Task: estimate the r2SCAN with HSE06 band edges result for the point defect P$_\text{Si}$ in cubic Fe1 Ru1 Si1 Ti1 (F-43m, No. 216).
Answer: transition level ε(0/+) measured from the VBM 1.37 eV and donor ionization energy (0/+) 0.00 eV